Crystal; Space group; Case; Functional; Remark; Volume [Å³/atom]
CsRbPdC₂; P3m1; -; OFR2; -; 27
Co₄Ga₃Ge; P4/mmm; at 10 GPa; GGA-PBEsol; -; 11
CrPt₄Zn; P4/mmm; -; PET-OMat-S (machine-learned potential); not the ground state; 15
Na₂Sb₂SeS₃; Pm; -; r²SCAN; -; 24
ZnCdAl₄O₈; F-43m; at 8 GPa; GGA-PBEsol; -; 10
Ca₂N₂Br; C2/c; (010) plane strained biaxially by +1%; r²SCAN; -; 18
K₂Ga₂S₃Se; R3m; -; r2SCAN+D3(BJ); -; 29
Ga₂As₂Se₃Te₃; P2/m; -; LDA; -; 24
W3MoSe4Te4; Pm; -3% biaxial strain in the (001) plane; rev-vdW-DF2; -; 23
WIr2Co; Amm2; -; GGA-PBEsol; -; 13
SrPtH₄; Immm; -; LDA; -; 11
WPt7; Fm-3m; -; PET-OMat-S (machine-learned potential); -; 16
MgMo5S8; F-43m; -; GGA-PBEsol; -; 18
LiIr₂AgO₆; R3; ε_[11-20] = +2%, uniaxial; GGA-PBEsol; -; 11
NbPt; P4/nmm; -; GGA-PBEsol; -; 16
PbCd2HgSe4; Aem2; -; r²SCAN; -; 32